First-principles data

Calculations on MgMn₅CrP₆O₂₄ (P1, #1) with r2SCAN+U shifted to the HSE06 gap yield a calculated onset above band gap of 0.07 eV, an onset of direct absorption at 10 per μm of 2.78 eV, a direct absorption at 589 nm of 0.00 per μm and an efficiency of an ideal solar cell 0.5 μm thick by direct absorption of 11.3 %. With r2SCAN+rVV10, we obtain for K2Pa2Te5 (Cmce) a sizes of spin moments (with spin-orbit coupling, Pa) of 0.87 μB and a net spin moment (with spin-orbit coupling) of 1.86 μB per formula unit.